formula; symmetry; case; theory; remark; result
In3AlAs2Bi2; P3m1; constrained to the In3AlAs2Sb2 lattice; PET-OMat-S (machine-learned potential); -; lowest optical phonon at the zone centre (negative if imaginary) 14.22 cm⁻¹
AcInSe2; R-3m; -; PET-OMat-S (machine-learned potential); -; lowest optical phonon at the zone centre (negative if imaginary) 37.93 cm⁻¹
Sr2Ca4TeSe5; C2; under +1.12% shear between [100] and [010]; r²SCAN; -; lowest optical phonon at the zone centre (negative if imaginary) 83.68 cm⁻¹
ordered Ba0.5Sr0.5Au; P4/mmm; -; HSE; -; lowest optical phonon at the zone centre (negative if imaginary) 49.64 cm⁻¹
VGe2; P6222; on the lattice of TiGe2; HSE; doubtful; lowest optical phonon at the zone centre (negative if imaginary) 111.2 cm⁻¹
SrPdCuGe2; I-4m2; at 8 GPa; PET-OMAD-S (machine-learned potential); -; lowest optical phonon at the zone centre (negative if imaginary) 70.52 cm⁻¹
La4Ti3O12; R-3; -; r²SCAN; -; "lowest optical phonon at the zone centre (negative if imaginary) 86.23 cm⁻¹; mean electronic relative permittivity 5.498; long-wavelength refractive index (mean over directions) 2.345; birefringence (extraordinary less ordinary index) -0.151"
NbWB; Cmcm; -; PET-MAD-S 1.6 (machine-learned potential); -; lowest optical phonon at the zone centre (negative if imaginary) 137.1 cm⁻¹
NaZn2GaO4; I-42m; biaxially strained by +1% in the (110) plane; r²SCAN; -; "lowest optical phonon at the zone centre (negative if imaginary) 143.3 cm⁻¹; mean electronic relative permittivity 3.605; long-wavelength refractive index (mean over directions) 1.899"
CaBi2HfO6; R3; -3.6% biaxial strain in the (0001) plane, other dimensions held; r²SCAN; -; lowest optical phonon at the zone centre (negative if imaginary) 85.30 cm⁻¹
Ga2AlB3N2P4; Cm; +0.75% biaxial strain in the (001) plane; GGA-PBEsol; -; lowest optical phonon at the zone centre (negative if imaginary) 79.84 cm⁻¹
SrMn2Sb2; P-3m1; biaxially strained by +2% in the (0001) plane; SevenNet-l3i5 (machine-learned potential); "not the ground state; doubtful: it relaxed to a cell whose proportions differ from the given one's by over 8%"; lowest optical phonon at the zone centre (negative if imaginary) 44.23 cm⁻¹